formula	system	method	remark	adsorption energy (negative if bound) [eV]
SiCl2 on fluorinated monoclinic HfO2(-111) with 18.3 F/nm²	molecular adsorption, coverage 0.76 nm⁻²	RPBE-D3//r2SCAN+rVV10	not checked against measurements; the surface is metastable, as it has a lower form	-0.32
Ta(NMe2)5 adsorbed on hydroxylated α-Al2O3(0001), with 15.3 bridging OH per nm²	molecular adsorption, coverage 0.73 nm⁻²	ωB97M-V//r2SCAN+rVV10	not checked against measurements	-0.99
BMe3 adsorbed on Si(100)-(2×1), with one Cl on each dimer atom	coverage 0.85 per nm², intact	r2SCAN+rVV10	not checked against measurements	-0.28
SiMe3F adsorbed on α-quartz SiO2(0001) with 9.7 geminal silanols per nm²	molecular adsorption, coverage 0.70 nm⁻²	HSE06-D3//r2SCAN+rVV10	the same calculation in r2SCAN+rVV10 missed its lab check	-0.45
N2H4 adsorbed on the Ir(111) surface with 3.1 preadsorbed acetylacetonate ligands per nm²	1.61 nm² cell, acac: acetylacetonate	RPBE//rev-vdW-DF2	the same calculation in rev-vdW-DF2 missed its lab check on clean surfaces; the layer rearranges into a higher form than its reference, and a lower one may exist; the layer has a lower arrangement that the search missed; the search may have missed a lower arrangement of the layer	0.04
WCl6/Ru(0001), clean surface	molecular adsorption, coverage 0.99 nm⁻²	vdW-DF2	the same calculation in r2SCAN+rVV10 missed its lab check; at best metastable, as a reacted form is lower in r2SCAN+rVV10	-2.07
WF6 adsorbed on amorphous Si3N4 with 4.3 NH2 and 4.3 NH per nm²	molecular adsorption, coverage 0.86 nm⁻²	ωB97M-V//r2SCAN+rVV10	not checked against measurements; partly dissociated, with a bond stretched by over 18%; one small patch, and a learned potential made the glass; the surface is metastable, as it has a lower form	-1.33